Calculated properties

Q: What does transition-state theory on r2SCAN-D4//PBE0-D3(BJ) give for the gas-phase reaction GaCp3 + H2O → GaCp2(OH) + CpH (remark: not checked against measurements; the barrier from the reactants' complex may be much higher)?
A: The base-10 logarithm of the per-molecule reaction rate in s⁻¹ at 200 °C and p(co-reactant) = 100 Pa is 1.9, the base-10 logarithm of the per-molecule reaction rate in s⁻¹ at 300 °C and p(co-reactant) = 100 Pa is 1.9 and the base-10 logarithm of the per-molecule reaction rate in s⁻¹ at 400 °C and p(co-reactant) = 100 Pa is 1.9.